1. Nb-Mo-Tc compound NbMo₂Tc₃ (P-3m1, No. 164), (11-21) face: r2SCAN+rVV10 E_vac − EF 4.13 eV
2. W₂OsN (tungsten osmium nitride) (P6₃/mmc, No. 194): r2SCAN, with independent particles imaginary refractive index k of the film at 365 nm 2.81, index of refraction of the film at 365 nm 4.36
3. wurtzite silicon carbide: r2SCAN formation energy -0.29 eV atom⁻¹ [expt.: SiC (cubic, F-43m): formation enthalpy -66.9 kJ/mol (298 K)]
4. MgGaAlSiN4 (Pc): r2SCAN+rVV10 formation energy -1.30 eV atom⁻¹
5. SnSeS (P-3m1), temperature: 300: r2SCAN+rVV10 c-axis lattice thermal conductivity at room temperature from the Boltzmann transport equation with r2SCAN 0.89 W m⁻¹ K⁻¹
6. Ge₃₁Si (R-3m, No. 166): HSE06 calculated band gap 0.78 eV
7. CdZnTe₂ (cadmium zinc telluride) (I-42d, No. 122): r2SCAN+rVV10 V/N 31.2 Å^3/atom
8. La₄Sn₂O (lanthanum tin oxide) (I4/mmm, No. 139): r2SCAN formation energy -1.49 eV atom⁻¹